Relaxed structures from a DFT study of the aqueous cleavage of the Si-O bond of Si(CH3)2(OH)-OSi(OH)3 (a cluster model of a low-k organosilicate) by HO2⁻ (keeping its O-O bond); 3 further explicit waters

They can include metastable forms and fragments. Learned potentials proposed many of the starting structures.

The reactants' complex (2 C, 17 H, 10 O and 2 Si atoms, charge -1, singlet), relaxed in B3LYP-D4 in a continuum of water:
31
pbc="F F F"
C -2.84 -0.902 -1.927
Si -2.074 -0.87 -0.241
C -3.3 -0.972 1.145
O -1.017 -2.167 -0.188
O -1.194 0.513 -0.034
Si 0.321 1.1 -0.315
O 0.238 2.677 0.13
O 0.579 1.089 -1.96
O 1.439 0.235 0.438
O 1.051 -1.766 -1.957
O 2.162 -1.793 -1.033
O 3.641 1.397 1.264
O 0.589 -1.754 1.962
O 2.674 3.836 0.544
H -2.066 -0.843 -2.709
H -3.416 -1.829 -2.08
H -3.525 -0.048 -2.056
H -3.921 -1.878 1.053
H -3.969 -0.095 1.137
H -2.786 -1.002 2.119
H -0.468 -2.188 0.64
H 1.1 3.152 0.24
H 0.772 0.189 -2.289
H 1.965 -0.986 -0.444
H 0.284 -2.059 -1.396
H 3.685 1.289 2.226
H 2.799 0.919 0.98
H 0.928 -0.941 1.479
H 0.095 -1.416 2.724
H 3.135 3.002 0.822
H 3.117 4.11 -0.274

The products' complex (2 C, 17 H, 10 O and 2 Si atoms, charge -1, singlet), relaxed in B3LYP-D4 in a continuum of water:
31
pbc="F F F"
C -1.69 -2.983 -0.47
Si -0.134 -2.084 -0.031
C 1.185 -3.088 0.785
O 0.524 -1.352 -1.361
O -0.274 1.847 -0.487
Si 1.285 2.098 -0.233
O 1.877 3.449 -0.991
O 1.679 2.441 1.329
O 2.178 0.802 -0.751
O -0.474 -0.9 1.146
O -1.543 -0.008 0.729
O -0.909 0.484 -2.665
O -2.012 3.855 -0.343
O 1.053 0.381 3.013
H -2.167 -3.399 0.432
H -1.463 -3.817 -1.155
H -2.41 -2.317 -0.969
H 2.056 -2.463 1.038
H 0.809 -3.555 1.709
H 1.52 -3.888 0.106
H -0.07 -0.793 -1.936
H 1.745 3.499 -1.949
H 1.466 1.738 1.991
H 1.665 -0.006 -0.976
H -1.022 0.755 0.273
H -1.867 0.345 -2.659
H -0.721 1.08 -1.879
H -1.342 3.113 -0.373
H -1.894 4.257 0.529
H 0.476 -0.133 2.4
H 0.475 0.64 3.746

An intermediate (2 C, 17 H, 10 O and 2 Si atoms, charge -1, singlet), relaxed in B3LYP-D4 in a continuum of water:
31
pbc="F F F"
C 0.935 -2.005 0.579
Si 1.041 -0.138 0.366
C 2.678 0.784 0.409
O 1.047 -0.242 -1.475
O -0.351 0.811 0.248
Si -1.935 0.823 -0.08
O -2.233 2.015 -1.166
O -2.448 -0.641 -0.613
O -2.812 1.175 1.258
O 0.809 -0.039 2.263
O 0.704 1.345 2.708
O -0.91 -1.638 -2.6
O -1.699 -0.603 3.034
O -0.016 1.865 -2.783
H 1.062 -2.347 1.617
H 1.695 -2.499 -0.047
H -0.05 -2.353 0.225
H 3.089 0.919 1.419
H 3.424 0.246 -0.2
H 2.556 1.78 -0.05
H 1.883 -0.573 -1.832
H -1.499 2.101 -1.827
H -1.951 -1.06 -1.363
H -2.565 0.579 2.01
H 0.06 1.708 2.068
H -0.741 -2.584 -2.482
H -0.109 -1.176 -2.213
H -1.941 -1.507 2.784
H -0.747 -0.5 2.747
H 0.451 1.123 -2.306
H 0.572 2.63 -2.696
